Simulation summary

compound  symmetry  functional  mean atomic volume [Å³/atom]
KTcF₆  P4₂/mcm  r2SCAN+rVV10  15.7
Sr₂GdAlO₅  Ima2  DFT (r2SCAN)  13.7
Ag₂FeTeO₆  P1  DFT (r2SCAN)  12.9
Fe₃PtB  Pm-3m  DFT (r2SCAN)  11.9